r²SCAN+rVV10 predicts that the etch step *TiBr2 + HBr(g) → *TiBr2-Br + H (on 1 O), where Br is shared with Ti (HBr splitting its H-Br bond; once the site has reacted with 2 HBr) on adsorbate-free anatase TiO$_{2}$(001) (simulation cell with a 1.28 nm² cross-section parallel to the surface) (remark: the reference surface relaxed to a lower form; the surface is metastable, as it has a lower form) has a length of the Ti–Br bond formed in the reaction, in the product geometry of 2.74 angstrom.